First-principles data

Task: estimate the HSE06 on r2SCAN geometries result for an O atom (bonded to 2 In and 1 Ga at 1.86 to 2.14 Å) (the higher in coupling of 2 such) in amorphous In-Ga mixed oxide with a molar In-to-Ga ratio of 2:1 (defect-free, quenched sample 2) (remark: such values missed their lab check; a learned potential made the glass).
Answer: quadrupole coupling C_Q of ¹⁷O 6.02 MHz

Task: estimate the ωB97M-V//ωB97X-D3(BJ) result for the gas-phase dissociative electron attachment e⁻ + ReO3Me → ReO2Me⁻ + O (remark: not checked against measurements).
Answer: thermochemical threshold energy at 0 K 4.18 eV

Task: estimate the r2SCAN-D4//ωB97X-D3(BJ) result for the gas-phase dissociative electron attachment e⁻ + VOF → VO⁻ + F (remark: not checked against measurements).
Answer: thermochemical threshold energy at 0 K 4.69 eV

Q: What does RPBE give for C at the bcc Mo Σ3(110) twist grain boundary (one solute atom per 0.84 nm²) (remark: only its sign in r2SCAN was checked against measurements)?
A: The Rice-Wang change in the work of separation per solute atom (negative if embrittling) (solute at its most stable site on either fracture surface) is -0.39 eV.

Q: What does HSE06 on r2SCAN geometries give for substitutional F on the C site at the C-core 30° Shockley partial in the basal plane of C1 Si1 (P63mc, #186) (4H polytype, Burgers vector 1/3⟨1-100⟩, line along ⟨11-20⟩, glide plane (0001), core structure: glide set, with its core atoms paired along the line, one defect per 12.3 Å of line) (remark: the same calculation in r2SCAN missed its lab check in Si)?
A: The binding energy to the dislocation (positive if they attract, charge +1) is 3.37 eV and the binding energy to the dislocation (positive if they attract, charge -1) is 5.50 eV.

Q: What does LAK with a full core hole on r2SCAN geometries give for the O atom (of those within 4 Å) whose 1s level changes most at an O vacancy (charge +2) in amorphous InGaZnO4 quenched at 270 K/ps (remark: such values missed their lab check; a learned potential made the glass; some sites aren't minima in HSE06; some sites include a lasting rearrangement of the glass)?
A: The shift of the onset of the O K-edge absorption (relative to the same atom without the defect, mean over 16 sites) is -0.33 eV, the shift of the onset of the O K-edge absorption (relative to the same atom without the defect, lowest of 16 sites) is -1.46 eV, the shift of the onset of the O K-edge absorption (relative to the same atom without the defect, highest of 16 sites) is 0.62 eV, the scatter (1σ) of the shift of the onset of the O K-edge absorption (over 16 sites) is 0.65 eV, the shift of the onset of the O K-edge absorption (relative to the same atom without the defect, mean over the 3 sites where it's bonded to 1 In and 2 Ga) is -0.36 eV and the shift of the onset of the O K-edge absorption (relative to the same atom without the defect, mean over the 4 sites where it's bonded to 1 In, 1 Ga and 2 Zn) is -0.13 eV.

Q: What does ωB97X-D3(BJ) give for gaseous ReO2F2⁻ (singlet, anion of: difluorodioxorhenium)?
A: The Hirshfeld charge on the Re atom is 0.44 e, the Hirshfeld charge on each O atom is -0.39 e and the Hirshfeld charge on each F atom is -0.33 e.

Q: What does r2SCAN ΔSCF on r2SCAN+rVV10 geometries give for an O atom (in CHO; bonded to C, and to Ir of the surface) of reacted HCHO (split into CHO (on Ir) and H (on Ir)) on uncovered (111) face of iridium (coverage 0.98 per nm²) (remark: not checked against measurements; other products may be lower)?
A: The core-level O 1s binding-energy shift (relative to O bonded to C in gaseous HCHO, after adding the adsorbate-free surface's work function) is -2.90 eV, the initial-state part of the O 1s shift (relative to O bonded to C in gaseous HCHO, after adding the adsorbate-free surface's work function) is 1.76 eV and the final-state (screening) part of the O 1s shift (relative to O bonded to C in gaseous HCHO, after adding the adsorbate-free surface's work function) is -4.66 eV.